Task: estimate the ωB97M-V//ωB97X-D3(BJ) result for the gas-phase dissociative electron attachment e⁻ + CCl → C⁻ + Cl (remark: not checked against measurements).
Answer: Eth (thermochemical, 0 K) 2.86 eV

Q: What does B2GP-PLYP-D3(BJ)//ωB97X-D3(BJ) give for the gas-phase ion-pair formation e⁻ + IrCp(cod) → IrCp⁻ + cod⁺ + e⁻ (cod: 1,5-cyclooctadiene) (remark: not checked against measurements)?
A: The Eth (thermochemical, 0 K) is 13.05 eV.

Q: What does ωB97M-V//ωB97X-D3(BJ) give for the loss of Cl⁻ from CuCl(NH3) on gas-phase electron attachment to leave neutral Cu(NH3) (remark: not checked against measurements)?
A: The Eth (thermochemical, 0 K) is 1.42 eV.

Q: What does r2SCAN-D4//ωB97X-D3(BJ) give for the gas-phase dissociative electron attachment e⁻ + ZnEt(iPr) → ZnEt + iPr⁻ (remark: not checked against measurements)?
A: The Eth (thermochemical, 0 K) is 2.75 eV.

Q: What does PBE0-D3(BJ)//ωB97X-D3(BJ) give for dissociative ionization of gaseous InCl2(NSi2H6) into InCl(NSi2H6) + Cl⁺ + 2 e⁻ by electron impact (remark: not checked against measurements)?
A: The Eth (thermochemical, 0 K) is 16.70 eV.

Q: What does B2GP-PLYP-D3(BJ)//ωB97X-D3(BJ) give for the gas-phase dissociative ionization e⁻ + FeCl(CO)2 → Fe(CO)2 + Cl⁺ + 2 e⁻ (remark: not checked against measurements; the double hybrid and the other functionals disagree; a ground state's spin is unsure; spin-contaminated)?
A: The Eth (thermochemical, 0 K) is 16.33 eV.

Task: estimate the B2GP-PLYP-D3(BJ)//ωB97X-D3(BJ) result for the gas-phase dissociative ionization e⁻ + Ru(allyl)(CO)3 → Ru(CO)3 + allyl⁺ + 2 e⁻ (remark: not checked against measurements).
Answer: Eth (thermochemical, 0 K) 10.64 eV

Q: What does CCSD(T)//ωB97X-D3(BJ) give for the gas-phase ion-pair formation e⁻ + WF2Cl3 → WFCl3⁺ + F⁻ + e⁻ (remark: not checked against measurements)?
A: The Eth (thermochemical, 0 K) is 9.44 eV.

Q: What does PBE0-D3(BJ)//ωB97X-D3(BJ) give for the loss of Br⁻ from WBr4 on gas-phase electron attachment to leave neutral WBr3 (remark: not checked against measurements)?
A: The Eth (thermochemical, 0 K) is 0.05 eV.

Q: What does r2SCAN-D4//ωB97X-D3(BJ) give for the gas-phase dissociative electron attachment e⁻ + PtMe3(OH) → PtMe2(OH) + CH3⁻ (remark: not checked against measurements)?
A: The Eth (thermochemical, 0 K) is 2.06 eV.

Task: estimate the B2GP-PLYP-D3(BJ)//ωB97X-D3(BJ) result for dissociative ionization of gaseous CCl2Br2 into CClBr2 + Cl⁺ + 2 e⁻ by electron impact (remark: this method's mean absolute error is over its lab check's limit).
Answer: Eth (thermochemical, 0 K) 15.71 eV

Task: estimate the B2GP-PLYP-D3(BJ)//ωB97X-D3(BJ) result for dissociative electron attachment to gas-phase P2H4 yielding PH2⁻ + PH2 (parent molecule: diphosphane) (remark: not checked against measurements).
Answer: Eth (thermochemical, 0 K) 1.23 eV